Calculated properties

Calculations on a neutral Si vacancy in BaAlSiF (P4/nmm) (32-atom cell) with HISS yield a calculated gap between filled and empty levels of 0.000 eV.

Calculations on a neutral Ag vacancy (site 2 of 9) in Ag<sub>9</sub>Cu<sub>3</sub>Sn<sub>4</sub> (Pm) (32-atom supercell, referenced to the pure elements) with DFT (r2SCAN) yield a formation energy of 0.37 eV.